Simulation summary

| Formula | Symmetry | System | Functional | Remark | Result |
|---|---|---|---|---|---|
| Hf3AlN | Cmcm | - | DFT (PBEsol) | - | density of states within about 0.4 eV of the Fermi level 0.502 states/eV per atom |
| Zr4C3N | Pm-3m | - | rev-vdW-DF2 | doubtful | density of states within about 0.4 eV of the Fermi level 0.206 states/eV per atom |
| SrPd5 intermetallic | P6/mmm | barium substituting for strontium, 1 in 6 | DFT (PBEsol) | - | density of states within about 0.4 eV of the Fermi level 0.846 states/eV per atom |
| Sr2NbTiO6 (strontium niobium titanium oxide) | P4/mmm | neutral missing oxygen atom (next to 2 Ti), 30-atom cell | PBEsol+U | - | density of states within about 0.4 eV of the Fermi level 0.295 states/eV per atom |
| Li2Fe2PAs | P4mm | - | DFT (PBEsol) | - | density of states within about 0.4 eV of the Fermi level 0.537 states/eV per atom |
| Hf2Ta3NbC6 (hafnium tantalum niobium carbide) | P2/m | - | DFT (r2SCAN) | - | density of states within about 0.4 eV of the Fermi level 0.282 states/eV per atom |
| YTaW4 intermetallic | F-43m | niobium substituting for tantalum, 1 in 4 | DFT (PBEsol) | - | density of states within about 0.4 eV of the Fermi level 0.483 states/eV per atom |
| RuPd4AlI2 (ruthenium palladium aluminum iodide) | I4/mmm | neutral missing iodine atom, 32-atom cell | PBE+D3(BJ) | - | density of states within about 0.4 eV of the Fermi level 0.755 states/eV per atom |
| MoWCo4 intermetallic | F-43m | manganese substituting for cobalt, 25% Mn | DFT (PBEsol) | - | density of states within about 0.4 eV of the Fermi level 1.305 states/eV per atom; spin polarisation near the Fermi level 11.52 %; net spin moment of the cell 2.678 μB; largest spin moment on one atom 1.707 μB |
| MoReSe2S2 | - | freestanding sheet | DFT (PBEsol) | - | density of states within about 0.4 eV of the Fermi level 0.393 states/eV per atom; energy of mixing from MoReS4 and MoReSe4 as such sheets -2.696 meV/atom |
| orthorhombic platinum silicide | Pnma | neutral platinum self-interstitial, 32-atom cell | DFT (PBE) | - | density of states within about 0.4 eV of the Fermi level 0.243 states/eV per atom |
| TaNbO3Se | P31m | - | vdW-DF-C09 | - | density of states within about 0.4 eV of the Fermi level 0.659 states/eV per atom |